Computed values

## an uncharged 180° domain wall in a CuInP2S6-type monolayer of CuScP2Se6, started between two rows of mobile ions, two walls per 4 cells
r2SCAN+rVV10 results
remark: not checked against measurements; the wall may be at a saddle, and functionals differ widely
wall energy (negative if stripes are preferred): -10.50 meV/Å
wall width (from the steepest gradient between rows): 5.3 Å
peak polar displacement between the walls as a share of the uniform layer's: 1.06